## InGaZnO4 in a low-density amorphous state at 5.24 g/cm³, 12 O atoms (those within 4 Å of the defect) at an O vacancy holding one H (charge +1; as H on metal; the missing O was bonded to 2 In and 2 Zn; nearest metals In at 2.2 Å, Zn at 2.3 Å, Zn at 3.2 Å, In at 3.3 Å and Ga at 3.5 Å)
DFT-r2SCAN results
remark: not checked against measurements; a learned potential made the glass; includes a lasting rearrangement of the glass; without the cell's charged background, about 0.2 eV higher per unit of positive charge
mean initial-state O 1s binding-energy shift (relative to the same atoms without the defect): -0.02 eV